DFT results

* CdZnGeO4 (Cm), neutral O vacancy (site 2 of 8), 28-atom cell: vdW-DF-C09 theoretical max. energy gap near EF 1.425 eV, theoretical energy of the lowest unoccupied state relative to the highest occupied state 1.425 eV
* InGa3Al2N6 (No. 21), neutral hydrogen interstitial (H_{i}), 24-atom supercell: HSE theoretical max. energy gap near EF 2.732 eV, theoretical energy of the lowest unoccupied state relative to the highest occupied state 0.000 eV
* MgZn2S2Se (No. 8), neutral missing magnesium atom (VMg), 36-atom supercell: DD-r2SCANH theoretical max. energy gap near EF 2.757 eV, theoretical energy of the lowest unoccupied state relative to the highest occupied state 0.000 eV, total magnetic moment per cell 2 μB, largest on-site spin moment 0.443 μB
* KNiAu3C6N6 (P312), Ge substituting for C, 1 in 12: LDA theoretical max. energy gap near EF 0.921 eV, theoretical energy of the lowest unoccupied state relative to the highest occupied state 0.921 eV
* ordered Hg0.6Zn0.4Te (No. 22), cadmium-on-zinc substitution (CdZn), substitution level 1/6: HSE theoretical max. energy gap near EF 0.623 eV, theoretical energy of the lowest unoccupied state relative to the highest occupied state 0.623 eV
* ordered W0.5Mo0.5S1.75Te0.25 (No. 6): rVV10 theoretical max. energy gap near EF 0.662 eV, theoretical energy of the lowest unoccupied state relative to the highest occupied state 0.662 eV
* scheelite-type KReO4, neutral oxygen interstitial (O_{i}), 24-atom supercell: DD-r2SCANH theoretical max. energy gap near EF 6.662 eV, theoretical energy of the lowest unoccupied state relative to the highest occupied state 6.662 eV
* CaSn2S5 (No. 59): GW (G₀W₀@r2SCAN) theoretical max. energy gap near EF 2.666 eV, theoretical energy of the lowest unoccupied state relative to the highest occupied state 2.666 eV
* BaSr2AlO4F (No. 140), zinc-on-aluminum substitution (ZnAl), substitution level 1/4: DD-r2SCANH (remark: doubtful: the run may have ended in a false, metastable or unconverged electronic or spin state) theoretical max. energy gap near EF 5.787 eV, theoretical energy of the lowest unoccupied state relative to the highest occupied state 0.000 eV
* Cs2Hg3Ge2S8 (P-1): evGW@r2SCAN theoretical max. energy gap near EF 3.754 eV, theoretical energy of the lowest unoccupied state relative to the highest occupied state 3.754 eV
* Cu2InAlSSe3 (P1), neutral Xe interstitial, 40-atom cell: HSE theoretical max. energy gap near EF 1.356 eV, theoretical energy of the lowest unoccupied state relative to the highest occupied state 1.356 eV
* ordered In0.75Al0.25As (No. 38): HSE theoretical max. energy gap near EF 0.867 eV, theoretical energy of the lowest unoccupied state relative to the highest occupied state 0.867 eV
* RbCrSe2 (No. 160), neutral copper interstitial (Cu_{i}), 28-atom supercell: r²SCAN theoretical max. energy gap near EF 0.877 eV, theoretical energy of the lowest unoccupied state relative to the highest occupied state 0.039 eV
* LiLa2AuO2Te2 (No. 115), neutral lanthanum antisite on the gold site (LaAu), 32-atom supercell: HSE (remark: doubtful) theoretical max. energy gap near EF 0.768 eV
* HfSn2Se6 (No. 164), neutral missing selenium atom (VSe) (site 1 of 3), 36-atom supercell: HISS (remark: doubtful: the moment doesn't fit the electron count, so bands are partly filled on this k-mesh) theoretical max. energy gap near EF 0.464 eV, theoretical energy of the lowest unoccupied state relative to the highest occupied state 0.000 eV, total magnetic moment per cell 1.5 μB, largest on-site spin moment 0.160 μB
* Te2Br (Pnma): HSE06+D3(BJ) theoretical max. energy gap near EF 0.667 eV, theoretical energy of the lowest unoccupied state relative to the highest occupied state 0.667 eV; vs experiment: Te2Br (phase not stated): optical gap 0.6 eV (powder, diffuse reflectance)